Relaxed structures from a DFT study of interstitial H near the interface of SiO2 on the polar faces of Al0.25Ga0.75N

They can include metastable forms and reference structures, such as a clean host or a free molecule. Learned potentials proposed many of the starting structures, and made any amorphous part.

A periodic cell (Al40Ga118H13N150O146Si66, charge +1), relaxed in HSE06:
533
Lattice="11.0371 11.4701 0 -11.9201 11.4701 0 0.8757 -0.6175 24.9292" pbc="T T T"
N -2.975 7.17 0.49
N -9.169 8.828 0.466
N 2.308 8.833 0.458
N -3.424 18.639 0.489
N -6.839 11.06 0.586
N 4.63 11.057 0.599
N -2.068 4.151 0.695
N 3.301 5.713 0.733
N 0.169 6.441 0.719
N -6.044 7.923 0.687
N 5.426 7.927 0.7
N -2.512 15.621 0.692
N 2.865 17.171 0.716
N -0.275 17.899 0.703
N -5.676 16.358 0.755
N 5.806 16.354 0.75
N -1.105 1.135 0.937
N 1.043 3.395 0.857
N -0.715 9.558 0.855
N -3.685 10.317 0.856
N 7.781 10.312 0.856
N -10.03 11.874 0.897
N 1.449 11.878 0.879
N -1.542 12.599 0.94
N -4.69 13.371 0.88
N 6.79 13.367 0.881
N 0.601 14.854 0.857
N -1.154 21.025 0.875
N -7.778 14.168 0.957
N 3.703 14.154 0.96
Ga -1.176 7.708 1.238
Ga -7.36 9.295 1.195
Ga 4.099 9.296 1.224
Ga 1.488 18.477 1.245
Ga -1.627 19.161 1.214
Ga -0.318 4.698 1.348
Ga -3.442 5.402 1.252
Ga 1.928 7.031 1.276
Ga -4.245 8.505 1.305
Ga 7.222 8.503 1.311
Al -10.413 10.054 1.291
Al 1.061 10.059 1.287
Ga -8.151 12.319 1.293
Ga 3.311 12.309 1.321
Ga -0.76 16.155 1.341
Ga -3.887 16.869 1.253
Al 0.592 1.661 1.447
Ga -2.463 2.393 1.416
Ga 2.795 3.973 1.436
Al 5.025 6.169 1.385
Al -1.982 10.85 1.442
Al 9.482 10.859 1.422
Ga -5.114 11.55 1.353
Ga 6.353 11.549 1.36
Ga -2.9 13.857 1.412
Ga 2.356 15.429 1.425
Al 4.588 17.635 1.372
Al 0.158 13.116 1.464
Ga -6.003 14.638 1.51
Ga 5.474 14.634 1.507
N -3.434 5.448 3.244
N -1.195 7.72 3.217
N -7.337 9.226 3.198
N 4.115 9.226 3.227
N 1.111 9.98 3.206
N -3.88 16.915 3.246
N 1.54 18.454 3.232
N -1.65 19.165 3.196
N 0.625 1.658 3.315
N -0.303 4.692 3.294
N 5.013 6.217 3.286
N 1.98 7.012 3.263
N -4.302 8.481 3.256
N 7.167 8.481 3.264
N -2.025 10.793 3.315
N 9.435 10.804 3.3
N -5.135 11.557 3.305
N 6.337 11.558 3.311
N -8.166 12.333 3.275
N 3.293 12.321 3.293
N 0.193 13.111 3.327
N -0.744 16.154 3.287
N 4.575 17.685 3.276
N 0.672 21.443 3.262
N 2.815 3.996 3.371
N -2.938 13.874 3.356
N 8.541 13.874 3.36
N -6.001 14.675 3.422
N 5.477 14.673 3.419
N 2.376 15.457 3.36
Ga -9.944 11.862 3.812
Al 2.007 20.173 3.799
Ga -1.201 20.944 3.79
Ga -2.08 4.211 3.93
Al 3.269 5.752 3.914
Ga 0.173 6.485 3.878
Ga -2.952 7.219 3.894
Al -6.029 7.981 3.858
Al 5.428 7.988 3.87
Al 2.392 8.758 3.887
Ga -0.686 9.499 3.863
Ga -3.806 10.272 3.914
Ga 7.654 10.274 3.919
Ga -6.888 11.021 3.912
Ga 4.578 11.018 3.924
Ga 1.516 11.795 3.878
Ga -1.587 12.591 3.93
Ga 9.887 12.596 3.931
Ga 3.69 14.118 3.948
Ga 0.597 14.901 3.946
Ga -2.522 15.676 3.927
Al -5.594 16.446 3.925
Al 5.89 16.443 3.92
Al 2.836 17.201 3.902
Ga -0.271 17.94 3.865
Ga -3.411 18.681 3.898
Ga 1.036 3.449 3.953
Ga -4.7 13.342 3.971
Ga 6.775 13.342 3.974
Ga -7.783 14.133 3.953
N 2.016 20.165 5.746
N 3.24 5.756 5.817
N -2.945 7.246 5.848
N -6.049 8.026 5.772
N 5.426 8.029 5.782
N 2.413 8.741 5.814
N -0.695 9.513 5.812
N -9.969 11.812 5.801
N 1.505 11.812 5.824
N -5.588 16.445 5.821
N 5.894 16.444 5.815
N 2.802 17.221 5.805
N -0.248 17.928 5.843
N -1.161 20.968 5.771
N 1.004 3.435 5.886
N -2.028 4.212 5.877
N 0.195 6.451 5.853
N -3.849 10.311 5.873
N 7.639 10.31 5.88
N -6.877 11.01 5.881
N 4.609 11.009 5.889
N -1.594 12.584 5.865
N 9.894 12.577 5.871
N -4.723 13.311 5.907
N 6.762 13.31 5.909
N -7.804 14.112 5.894
N 3.683 14.119 5.888
N 0.561 14.917 5.877
N -2.472 15.688 5.874
N -3.385 18.72 5.853
Ga 0.651 21.447 5.858
Al 1.935 6.986 6.423
Al -7.303 9.258 6.443
Ga -2.038 10.782 6.446
Al 1.494 18.429 6.411
Ga 0.62 1.624 6.491
Ga 2.789 3.962 6.462
Al -0.288 4.699 6.456
Ga -3.39 5.465 6.516
Ga 5.018 6.252 6.503
Ga -1.165 7.746 6.459
Ga -4.288 8.508 6.493
Ga 7.181 8.509 6.502
Al 4.15 9.257 6.452
Ga 1.063 10.034 6.454
Ga 9.437 10.787 6.461
Al -5.144 11.56 6.484
Al 6.332 11.559 6.487
Ga -8.208 12.308 6.496
Ga 3.265 12.311 6.479
Ga 0.183 13.093 6.47
Ga -2.93 13.868 6.455
Ga 8.55 13.868 6.463
Ga -6.015 14.659 6.489
Ga 5.464 14.659 6.487
Ga 2.348 15.424 6.452
Al -0.73 16.166 6.451
Ga -3.834 16.934 6.518
Ga 4.582 17.716 6.495
Ga -1.61 19.204 6.471
H -10.686 10.5 7.734
N -0.29 4.674 8.339
N 1.936 6.968 8.326
N -0.729 16.151 8.335
N 1.488 18.456 8.309
N 0.669 1.579 8.437
N 2.817 3.927 8.396
N -1.197 7.778 8.405
N -7.303 9.248 8.354
N 4.186 9.238 8.365
N 1.072 10.101 8.419
N -2.034 10.772 8.382
N 9.456 10.769 8.399
N -5.158 11.584 8.38
N 6.327 11.583 8.383
N -8.246 12.367 8.449
N 3.237 12.363 8.432
N 0.215 13.055 8.413
N -2.936 13.861 8.374
N 8.55 13.853 8.383
N -6.045 14.707 8.443
N 5.432 14.704 8.44
N 2.374 15.402 8.387
N -1.634 19.259 8.419
N -3.438 5.449 8.468
N -6.414 6.256 8.488
N 5.068 6.255 8.496
N -4.342 8.489 8.457
N 7.143 8.49 8.467
N -3.876 16.922 8.469
N -10.438 10.162 8.658
Ga 0.123 6.473 8.938
Ga 2.388 8.769 8.914
Al -7.789 14.164 8.949
Al 3.681 14.155 8.936
Ga -0.319 17.941 8.946
Ga 1.957 20.234 8.911
Ga 1.036 3.411 9.044
Ga -2.058 4.171 9.019
Ga 3.283 5.696 9.031
Ga -3.812 10.289 8.998
Ga 7.66 10.293 9.011
Ga 4.565 11.048 9.024
Ga -6.91 11.057 9.042
Al 1.52 11.846 9.045
Ga -1.603 12.576 8.968
Ga 9.879 12.578 9
Ga -4.703 13.387 9.02
Ga 6.773 13.386 9.023
Ga 0.597 14.866 9.033
Ga -2.496 15.641 9.015
Ga 2.841 17.165 9.025
Ga -2.96 7.246 9.102
Al -6.05 8.014 9.144
Ga -0.694 9.544 9.075
Al -5.593 16.433 9.134
Al 5.883 16.429 9.133
Ga -3.406 18.713 9.112
Al 5.427 8.016 9.152
Al -9.923 11.943 9.192
Ga -1.207 20.996 9.19
N 2.365 8.698 10.848
N -7.824 14.208 10.781
N 3.647 14.207 10.771
N 1.913 20.183 10.84
N -2.043 4.113 10.928
N 0.159 6.499 10.861
N -3.777 10.299 10.914
N 7.704 10.303 10.926
N -1.617 12.593 10.869
N 9.87 12.594 10.9
N -2.48 15.583 10.924
N -0.28 17.972 10.867
N 0.993 3.325 10.987
N 3.208 5.735 11.012
N -2.943 7.251 11.04
N -6.945 11.037 11.024
N 4.533 11.032 11.01
N 1.554 11.866 10.995
N -4.662 13.394 10.971
N 6.815 13.393 10.971
N 0.554 14.787 10.977
N 2.762 17.211 11.003
N -6.136 8.088 11.132
N 5.348 8.088 11.143
N -0.645 9.588 11.073
N -9.901 11.903 11.1
N -5.6 16.415 11.095
N 5.873 16.411 11.093
N -3.378 18.723 11.051
Al 1.88 6.965 11.171
Al 1.438 18.442 11.178
N -1.097 21.061 11.155
Ga -0.282 4.689 11.523
Ga -2.039 10.839 11.54
Ga -5.114 11.587 11.516
Ga 6.351 11.591 11.518
Ga 3.362 12.48 11.493
Al -2.89 13.846 11.546
Ga -0.717 16.148 11.522
Al 0.547 1.572 11.608
Ga 2.754 3.908 11.646
Al -7.532 9.344 11.644
Ga -10.289 10.072 11.63
Ga 1.182 10.059 11.57
Ga 9.425 10.852 11.603
Ga -8.075 12.505 11.589
Al 0.109 13.014 11.55
Al 8.579 13.851 11.556
Ga -6.09 14.568 11.563
Ga 5.379 14.56 11.574
Ga 2.31 15.373 11.64
Ga -3.318 5.417 11.659
Ga -1.145 7.749 11.735
Ga -4.257 8.55 11.677
Ga 7.221 8.552 11.685
Al 3.944 9.344 11.654
Ga -3.754 16.883 11.66
Ga 4.974 6.228 11.801
Ga 4.532 17.695 11.794
Ga -1.589 19.202 11.777
O -6.877 13.443 13.031
O 4.624 13.466 13.026
O -8.823 9.729 13.109
O 2.68 9.738 13.106
O 0.215 0.977 13.212
H 2.805 3.786 13.169
O -0.211 12.409 13.16
O -2.601 13.606 13.234
O 8.85 13.616 13.25
H 2.369 15.281 13.163
O -0.105 5.155 13.259
H -0.944 7.858 13.255
O -4.983 11.418 13.286
O 6.482 11.399 13.286
O -0.544 16.62 13.256
H -1.378 19.287 13.294
O -2.79 5.26 13.373
O -3.968 8.93 13.444
O -3.229 16.721 13.374
O 7.534 8.927 13.451
O 4.964 6.048 13.625
O 4.523 17.531 13.62
O -2.403 11.044 13.721
O 9.068 11.058 13.729
Si -1.623 12.551 13.944
Si -3.99 10.419 14.034
Si 7.483 10.415 14.041
Si 9.831 12.576 13.975
Si -1.406 5.245 14.19
Si -1.844 16.703 14.189
O 3.251 7.69 14.629
Si -6.741 13.738 14.649
Si 4.748 13.745 14.64
O 2.814 19.166 14.637
Si -8.493 9.273 14.691
Si 2.994 9.272 14.684
O -5.565 14.876 14.767
O 5.924 14.882 14.781
O 4.384 10.031 14.922
O -7.111 10.053 14.91
Si 4.12 6.354 14.963
Si 3.684 17.827 14.963
O -8.214 14.177 15.144
O 3.274 14.185 15.138
O -1.325 4.008 15.22
O 2.985 5.218 15.237
O -1.403 6.554 15.176
O -1.763 15.464 15.214
O 2.547 16.694 15.233
O -1.842 18.012 15.178
O -0.885 1.47 15.51
O 5.146 12.481 15.547
O -1.29 12.924 15.476
O -4.577 10.477 15.552
O 6.908 10.483 15.559
O -6.33 12.482 15.559
O 1.138 3.23 15.694
O 0.705 14.703 15.688
Si 2.67 3.744 15.826
O -9.613 9.545 15.821
O 1.875 9.546 15.817
Si 2.237 15.217 15.821
O -3.744 5.586 15.89
Si -6.122 10.914 15.855
Si 5.359 10.917 15.856
O -4.188 17.053 15.883
Si -0.428 2.962 16.023
Si -0.859 14.415 16.006
Si -4.818 15.54 16.058
Si 6.665 15.544 16.072
O -6.45 6.575 16.331
O 5.022 6.574 16.332
Si -2.549 6.661 16.291
Si -2.993 18.127 16.287
O -2.853 8.257 16.529
O 8.625 8.254 16.524
O -0.565 9.639 16.647
O -3.8 14.481 16.726
O 7.683 14.486 16.743
O -1.013 21.11 16.651
O -6.013 15.736 17.137
Si 0.961 9.386 17.163
O 5.471 15.741 17.151
Si 0.511 20.854 17.169
O -6.606 10.569 17.347
O 2.958 3.782 17.392
Si -2.011 9.382 17.353
Si 9.459 9.38 17.354
O 4.882 10.576 17.351
O 2.524 15.26 17.387
O -0.873 3.072 17.586
O -2.871 10.733 17.625
O 8.603 10.732 17.631
O -1.316 14.515 17.567
Si 5.569 5.758 17.66
O -2.035 6.163 17.743
Si 5.13 17.235 17.665
O -2.478 17.633 17.74
O 1.078 7.93 17.913
O 0.629 19.398 17.917
Si -2.428 2.968 18.082
Si -2.872 14.428 18.064
O -10.061 10.528 18.239
O 1.421 10.531 18.235
O -4.579 6.279 18.492
O 6.899 6.268 18.486
O 4.372 5.626 18.725
Si 2.677 16.075 18.749
O 3.928 17.107 18.726
Si 3.116 4.6 18.753
Si -3.071 5.773 18.925
O -1.605 8.91 18.851
Si -6.556 11.001 18.905
Si 4.927 11.009 18.906
O -3.071 13.051 18.858
O 8.426 13.053 18.867
Si -3.514 17.235 18.919
O -2.055 20.374 18.852
O 1.814 5.532 18.983
Si -3.456 11.498 18.951
Si 8.024 11.503 18.957
O 1.371 17.001 18.981
O -2.924 4.161 19.075
O -7.43 12.353 19.127
O 4.047 12.358 19.118
O -3.361 15.624 19.058
O -5.026 11.368 19.166
O 6.454 11.388 19.172
Si 1.376 7.06 19.275
Si 0.928 18.526 19.278
O 3.386 3.419 19.809
O -7.043 9.719 19.788
O 4.444 9.725 19.79
Si -10.244 11.086 19.763
Si 1.24 11.088 19.76
O 2.944 14.894 19.806
O 2.097 1.162 19.967
O 2.604 7.799 20.017
O 1.662 12.634 19.969
O 2.15 19.269 20.025
Si -8.342 13.313 20.082
Si 3.141 13.318 20.077
Si -1.529 9.841 20.183
Si 9.943 9.834 20.184
O -0.29 10.864 20.189
O 11.184 10.855 20.191
O -2.585 6.494 20.282
O 0.088 6.896 20.265
O -2.819 10.79 20.262
O 8.656 10.786 20.267
O -3.032 17.953 20.279
O -0.36 18.357 20.268
Si -8.221 9.095 20.716
Si 3.265 9.096 20.714
O 2.138 10.249 20.805
O -9.345 10.251 20.811
Si -1.304 7.126 21.046
Si -1.754 18.588 21.045
O -1.452 8.717 21.321
O -1.898 20.179 21.321
O -7.601 13.349 21.515
O 3.898 13.358 21.501
O -6.121 11.223 22.095
O 5.36 11.221 22.099
O -7.844 8.66 22.243
O 3.642 8.655 22.239
O -1.383 6.461 22.555
Si -6.679 12.628 22.601
Si 4.806 12.631 22.596
O -1.834 17.924 22.554
O 5.364 4.206 23.236
O -5.331 8.634 23.171
O 6.15 8.636 23.183
O 4.936 15.683 23.214
O 0.007 4.286 23.3
O 1.571 7.309 23.264
O -0.44 15.747 23.289
O 2.332 16.166 23.345
O 1.128 18.772 23.269
O -1.26 1.92 23.386
O -2.687 4.102 23.399
O 2.767 4.696 23.364
O -4.072 6.252 23.398
O 7.397 6.251 23.408
O -5.494 13.415 23.383
O -1.708 13.383 23.395
O 5.992 13.415 23.381
O -3.134 15.569 23.4
O 1.558 0.864 23.541
Ga -5.436 10.376 23.517
Ga 6.029 10.377 23.532
O 1.118 12.342 23.525
O 4.678 6.616 23.562
O -2.746 8.324 23.587
O 8.733 8.322 23.582
Si 2.715 8.375 23.558
O -1.125 10.338 23.647
O -3.695 10.903 23.586
O 7.776 10.903 23.586
O 4.24 18.087 23.557
Si 2.271 19.839 23.56
Ga 1.207 5.57 23.691
Si -2.516 6.738 23.678
O -9.463 9.848 23.712
O 2.026 9.858 23.691
O 10.348 10.334 23.67
O 3.696 12.121 23.742
Ga -4.898 15.189 23.73
Ga 6.588 15.184 23.724
Ga 0.766 17.024 23.674
Si -2.967 18.206 23.677
Si -1.257 3.462 23.805
Si -5.317 7.231 23.84
O -7.781 12.104 23.755
Si -1.705 14.926 23.803
Si 3.781 16.544 23.842
Ga -0.196 0.587 23.884
Si 4.214 5.079 23.86
Si 6.153 7.234 23.853
Ga -0.629 12.055 23.886
Si -2.598 9.848 24.016
Si 8.867 9.845 24.017
Si 2.29 11.409 24.05
Si -9.192 11.4 24.061
H 1.95 2.771 24.763
H 0.108 9.041 24.765
H -3.85 12.726 24.785
H 7.629 12.72 24.787
H 1.503 14.211 24.763
H -0.322 20.515 24.784
H -6.799 13.599 24.874
H 4.679 13.567 24.877
